Calculated properties

When an In atom (bonded to 5 O at 2.06 to 2.27 Å) in amorphous InGaZnO<sub>4</sub> quenched at 270 K/ps (quenched sample no. 5, free of defects) is calculated with LAK on r2SCAN geometries (remark: such values missed their lab check, which had only other elements; a learned potential made the glass), the quadrupole coupling C_Q of ¹¹⁵In is -102 MHz.